First-principles data

Hf3ZrSi2 [No. 65]; r²SCAN; average formation energy E_f for a vacancy set: 3.51 eV
Ti2MnCo3 [No. 166]; r²SCAN; average formation energy E_f for a vacancy set: 2.19 eV